Calculated properties

When a neutral H interstitial defect in Cr1 K1 O2 (C2/m) (32-site supercell) is calculated with GGA-PBE, the net spin magnetization integrated over the cell is 1 μ_B and the largest on-site spin moment is 2.544 μ_B.

We ran GGA-PBEsol on Mn incorporated on the B sublattice in B1 Ga1 N1 P1 (Pmn21) (on 1 of 8 sublattice sites) and found that its net spin magnetization integrated over the cell is 2 μ_B.

When a neutral vacant Zn site in sphalerite ZnSe (32-site supercell) is calculated with GGA-PBE (remark: doubtful: the moment doesn't fit the electron count, so bands are partly filled on this k-mesh), the net spin magnetization integrated over the cell is 0.871 μ_B and the largest on-site spin moment is 0.083 μ_B.

We ran r²SCAN on Sb incorporated on the Ge sublattice (site 2 of 3) in Ge3 N8 Si3 (Pm) (on 1 of 6 sublattice sites) and found that its net spin magnetization integrated over the cell is 1 μ_B and its largest on-site spin moment is 0.211 μ_B.

We ran vdW-DF2 on Ge incorporated on the Ga sublattice (site 2 of 2) in Ga1 In3 Se3 Te1 (P3m1) (doped with 16.7% germanium) (remark: doubtful) and found that its net spin magnetization integrated over the cell is 0.247 μ_B and its largest on-site spin moment is 0.046 μ_B.

When Ti incorporated on the Sc sublattice in Ge2 S5 Sc2 (P-3m1) (on 1 of 8 sublattice sites) is calculated with optB88-vdW (remark: doubtful), the net spin magnetization integrated over the cell is 1 μ_B and the largest on-site spin moment is 0.761 μ_B.

When Cu substituting for Zn in cubic perovskite KZnF3 (Pm-3m) (1 in 8) is calculated with r²SCAN, the net spin magnetization integrated over the cell is 1 μ_B and the largest on-site spin moment is 0.754 μ_B.

When a neutral vacant Zn site (site 2 of 5) in Mg1 Te6 Zn5 (P1) (24-site supercell) is calculated with revTPSS (remark: doubtful: the moment doesn't fit the electron count, so bands are partly filled on this k-mesh), the net spin magnetization integrated over the cell is 0.539 μ_B and the largest on-site spin moment is 0.079 μ_B.